formula & space group & system & functional & remark & result \\
\hline
Co2Pd14S7 & Fmm2 & - & r2SCAN meta-GGA & - & density 8.53 g/cm³; energy above competing phases 26 meV/atom; cohesive energy 4.10 eV/atom; states at Fermi level 0.27 per eV per atom \\
gadolinium tin oxide Gd$_{2}$SnO$_{5}$ & Cm & - & r2SCAN+rVV10 & the magnetic order is undecided & largest atomic moment 6.85 μB; magnetisation 0.19 T; lead of parallel spins over the best other order -3 meV per magnetic atom \\
Ni2MnO6 & P-31m & - & r2SCAN+U+rVV10 & - & shear modulus 50 GPa; Young's modulus 124 GPa \\
lanthanum copper antimonide LaCu$_{3}$Sb$_{2}$ & P4/nmm & - & r2SCAN+rVV10 & - & density 7.64 g/cm³; energy above competing phases 177 meV/atom; cohesive energy 4.09 eV/atom; states at Fermi level 0.41 per eV per atom \\
tin tungsten selenide SnW$_{2}$Se$_{6}$ & R$\bar{3}$m & - & r2SCAN+rVV10 & - & magnetic moment 0.00 μB per atom \\
HfO(CO$_{3}$) & P2$_{1}$/c & - & r2SCAN+rVV10 & - & volume 12.0 Å³ per atom \\
Mo$_{2}$Sb$_{3}$P$_{2}$ & P$\bar{1}$ & - & r2SCAN+rVV10 & - & formation energy -0.33 eV per atom \\
Ti$_{2}$BC & P$\bar{3}$m1 & - & r2SCAN meta-GGA & - & formation energy -0.94 eV per atom \\
La$_{2}$PdSiO$_{6}$ & P2$_{1}$/c & - & r2SCAN meta-GGA & - & density 5.91 g/cm³; energy above competing phases 70 meV/atom; cohesive energy 6.30 eV/atom \\
WCo$_{4}$Pd$_{5}$ intermetallic & Cmmm & double counting: fixed, bands: r2scan, kelvin: 600 & r2SCAN+DMFT at 600 K with a fixed double counting, paramagnetic & - & paramagnet's gap by DMFT 0.0 eV \\
sodium lithium silver chloride Na$_{2}$Li$_{2}$AgCl$_{5}$ & Immm & - & r2SCAN meta-GGA & - & volume 19.9 Å³ per atom \\
gallium aluminum oxide GaAlO$_{3}$ & R32 & - & r2SCAN meta-GGA & - & volume 9.1 Å³ per atom \\